Computed values

crystal, space group, case, functional, remark, result, measured
"bulk Hf0.5Zr0.5O2 (orthorhombic, Pca2_1, No. 29)", -, "ordered alloy, at -2% biaxial strain in its (111) plane", HSE06 on r2SCAN+rVV10 geometries, not checked against measurements, theoretical electronic band gap 5.8 eV, -
"Pca2₁ HfO2 with 9.38% Ca on cation sites, compensated by vacancies on 4.69% of O sites", -, "zero stress, one Hf29Ca3O61 special quasirandom structure (SQS)", HSE06 on r2SCAN+rVV10 geometries, not checked against measurements; the polar phase is strongly distorted; a more distorted form of the stress-free polar phase is lower, theoretical electronic band gap (counting any defect levels) 5.6 eV, -
tetragonal (P42/nmc) Hf0.5Zr0.5O2 with Sr on 9.38% of the cation sites and compensating vacancies on 4.69% of the O sites, -, "stress-free, one quasi-random Zr15Hf14Sr3O61 cell", HSE06 on r2SCAN+rVV10 geometries, "not checked against measurements; the tetragonal cell is distorted, and is tetragonal only on average; nearer to cubic than to tetragonal", theoretical electronic band gap (counting any defect levels) 5.5 eV, -
Zr-alloyed anatase TiO2 with 1 Zr on the Ti sublattice per 8 formula units, -, "biaxially strained (101) film, ε = +2%, space group P1", HSE06 on r2SCAN+rVV10 geometries, not checked against measurements, theoretical electronic band gap 3.7 eV, -
orthorhombic perovskite NdGaO3, -, -, LDA, this method missed its lab check; 4f levels left out, theoretical electronic band gap 4.1 eV, band gap = 3.8 eV (single crystal)
"Pca2₁ Hf0.5Zr0.5O2 with 12.5% Sc on cation sites, compensated by vacancies on 3.12% of O sites", -, "(111) film, biaxial strain ε = 0%, one quasi-random cation arrangement in a Hf14Zr14Sc4O62 cell", GGA-PBEsol, not checked against measurements, theoretical electronic band gap (counting any defect levels) 3.6 eV, -
3-layer stack of GaS in AbbA CaaC AccA stacking, -, "stacking sequence read from the bottom up, capital letters denote anions", optB86b-vdW, not checked against measurements, theoretical electronic band gap 1.9 eV, -
polar orthorhombic (Pca21) HfO2 with Mg on 3.12% of the cation sites and compensating vacancies on 1.56% of the O sites, -, "clamped to the polar phase's (001) plane at -2% biaxial strain, in its own lowest orientation, one quasi-random Hf31MgO63 cell", HSE06 on r2SCAN+rVV10 geometries, not checked against measurements, theoretical electronic band gap (counting any defect levels) 5.4 eV, -
monoclinic (P21/c) HfO2 with Sr on 3.12% of the cation sites and compensating vacancies on 1.56% of the O sites, -, "clamped to the polar phase's (001) plane at -2% biaxial strain, in its own lowest orientation, one quasi-random Hf31SrO63 cell", r²SCAN, not checked against measurements, theoretical electronic band gap (counting any defect levels) 4.5 eV, -
TiCl2, R3m, -, optB88-vdW//rev-vdW-DF2, on a k-mesh that can miss the band edges, theoretical electronic band gap 0.8 eV, -
"polar orthorhombic (Pca21) HfO2 with Gd on 12.5% of the cation sites, Ti on 6.25% of the cation sites and compensating vacancies on 3.12% of the O sites", -, "stress-free, one quasi-random Hf26Gd4Ti2O62 cell", HSE, not checked against measurements; the polar phase is strongly distorted; 4f levels left out, theoretical electronic band gap (counting any defect levels) 4.7 eV, -
"Al0.75Sc0.25N (wurtzite), Ge content 18.8% of cation sites, compensating cation vacancies 6.25% of cation sites", -, "no applied stress, one quasirandom Al24Sc12Ge9N48 supercell, lowest-energy route found for polarity inversion of 48 f.u., path unconstrained", HSE06 on r2SCAN+rVV10 geometries, -, theoretical electronic band gap (at the transition state) 3.5 eV, -
wurtzite AlN with Mg on 16.7% of the cation sites and Zr on 16.7% of the cation sites, -, "stress-free, one quasi-random Al32Mg8Zr8N48 cell", HSE, this method missed its lab check, theoretical electronic band gap (counting any defect levels) 3.2 eV, -
"perovskite SrTiO3:La,Al (2 La_Sr + 2 Al_Ti per 8 f.u.)", -, "one quasi-random cell, stress-free, space group Amm2", DD-PBE0 on r2SCAN+rVV10 geometries, not checked against measurements, theoretical electronic band gap 3.4 eV, -
wurtzite GaN doped with 50% Lu on the cation sites, -, "zero stress, one Ga24Lu24N48 special quasirandom structure (SQS)", HSE06 on r2SCAN+rVV10 geometries, this method missed its lab check, theoretical electronic band gap (counting any defect levels) 3.2 eV, -
the 180° domain wall on (11-20) in wurtzite ZnSe, -, the armchair inversion boundary, HSE06 on r2SCAN+rVV10 geometries, not checked against measurements; small changes of the gap are unreliable, "theoretical electronic band gap (of a single domain, on the supercell's k-mesh) 2.4 eV; theoretical electronic band gap (with the walls, on the supercell's k-mesh) 2.4 eV; ΔE_VBM relative to a single domain -0.01 eV; conduction band edge relative to a single domain's 0.04 eV", -
t-HfO2 (space group P42/nmc) co-doped with 6.25% La and 6.25% Al on cation sites plus 3.12% compensating V_O per O site, -, "zero stress, one Hf28La2Al2O62 special quasirandom structure (SQS)", HSE06 on r2SCAN+rVV10 geometries, "not checked against measurements; the tetragonal cell is distorted, and is tetragonal only on average", theoretical electronic band gap (counting any defect levels) 5.7 eV, -
"(Mg, Hf) co-doped layered hexagonal AlN with 25% Mg and 25% Hf on the cation sites, layers held flat", -, "zero stress, one Al24Mg12Hf12N48 special quasirandom structure (SQS)", HSE06 on r2SCAN+rVV10 geometries, this method missed its lab check, theoretical electronic band gap (counting any defect levels) 2.3 eV, -
"B-doped, O-deficient tetragonal ZrO2 (P42/nmc) with B on 12.5% of cation sites and compensating vacancies on 3.12% of O sites", -, "zero stress, one Zr28B4O62 special quasirandom structure (SQS)", r2SCAN+rVV10, "not checked against measurements; the tetragonal cell is distorted, and is tetragonal only on average", theoretical electronic band gap (counting any defect levels) 4.0 eV, -
anatase-type SnO2, -, I41/amd structure at its equilibrium lattice parameters, HSE06 on r2SCAN+rVV10 geometries, not checked against measurements, theoretical electronic band gap 3.5 eV, -
non-polar orthorhombic (Pbcn) HfO2 with Y on 6.25% of the cation sites and Ta on 6.25% of the cation sites, -, "stress-free, one quasi-random Hf28Y2Ta2O64 cell", r2SCAN+rVV10, not checked against measurements, theoretical electronic band gap (counting any defect levels) 4.8 eV, -
Mg-doped rutile TiO2 with 1 Mg replacing Ti and 2 interstitial H per 16 formula units, -, "lowest-energy configuration in the search, zero-stress geometry, symmetry P-1", DD-PBE0 on r2SCAN+rVV10 geometries, not checked against measurements; the rutile cell can't hold a distortion that may lower it, theoretical electronic band gap 3.3 eV, -
tetragonal (P42/nmc) Hf0.5Zr0.5O2 with Gd on 12.5% of the cation sites and compensating vacancies on 3.12% of the O sites, -, "clamped to the polar phase's (001) plane at +2% biaxial strain, in its own lowest orientation, one quasi-random Hf14Zr14Gd4O62 cell", GGA-PBEsol, "not checked against measurements; the tetragonal cell is distorted, and is tetragonal only on average; 4f levels left out", theoretical electronic band gap (counting any defect levels) 3.9 eV, -
"oxygen-deficient m-HfO2, S.G. P21/c, 1.56% of the oxygen sublattice vacant without charge compensation", -, "epitaxially constrained to the polar phase's -2% biaxially strained (001) plane, in its own most stable orientation, Hf32O63 cell", HSE06 on r2SCAN+rVV10 geometries, not checked against measurements, theoretical electronic band gap (counting any defect levels) 2.7 eV, -
B3-type GaN:Hf with cation-site occupancies of 12.5% Hf and 4.17% compensating vacancies, -, "zero stress, one Ga40Hf6N48 special quasirandom structure (SQS)", HSE06 on r2SCAN+rVV10 geometries, this method missed its lab check, theoretical electronic band gap (counting any defect levels) 2.5 eV, -
polar orthorhombic (Pca21) Hf0.5Zr0.5O2 with Y on 6.25% of the cation sites and compensating vacancies on 1.56% of the O sites, -, "(111) film at +3% biaxial strain, one quasi-random Hf15Zr15Y2O63 cell, uniform polarization reversal through the tetragonal structure", HSE06 on r2SCAN+rVV10 geometries, the tetragonal structure is distorted, theoretical electronic band gap (at the transition state) 5.2 eV, -
"Pca2₁ ZrO2 with 6.25% Y on cation sites, compensated by vacancies on 1.56% of O sites", -, "-2% biaxially strained (111) film, disorder represented by a single Zr30Y2O63 SQS, concerted polarization flip via Pbcm as the oxygens pass between cations from one side of their plane to the other", HSE06 on r2SCAN+rVV10 geometries, -, theoretical electronic band gap (at the transition state) 4.6 eV, -
anatase TiO2 supercell of 8 formula units with 2 La substituting for Ti and 2 F for O, -, "lowest-energy configuration in the search, zero-stress geometry, symmetry P-1", DD-PBE0 on r2SCAN+rVV10 geometries, not checked against measurements; the anatase cell is partly reconstructed, theoretical electronic band gap 4.2 eV, -
"Y- and Ta-codoped o-ZrO2 (Pca2₁), Y at 6.25% and Ta at 6.25% of the cation sublattice", -, "(001) film, biaxial strain ε = +2%, one quasi-random cation arrangement in a Zr28Y2Ta2O64 cell", LDA, not checked against measurements, theoretical electronic band gap (counting any defect levels) 3.6 eV, -
zinc blende Ga0.75Sc0.25N with B on 12.5% of the cation sites, -, "stress-free, one quasi-random Ga30Sc12B6N48 cell", r2SCAN+rVV10, the same calculation in HSE06 missed its lab check, theoretical electronic band gap (counting any defect levels) 2.1 eV, -
"Pca2₁ Hf0.5Zr0.5O2 with 6.25% Sc on cation sites, compensated by vacancies on 1.56% of O sites", -, "epitaxially strained to the (001) plane of the polar phase at -3% biaxial strain, in its own lowest-energy orientation, single Hf15Zr15Sc2O63 SQS", HSE06 on r2SCAN+rVV10 geometries, not checked against measurements, theoretical electronic band gap (counting any defect levels) 5.1 eV, -
wurtzite AlN with Mg on 16.7% of the cation sites and Zr on 16.7% of the cation sites, -, "(0001) film at +1% biaxial strain, one quasi-random Al32Mg8Zr8N48 cell", r²SCAN, the same calculation in HSE06 missed its lab check, theoretical electronic band gap (counting any defect levels) 2.3 eV, -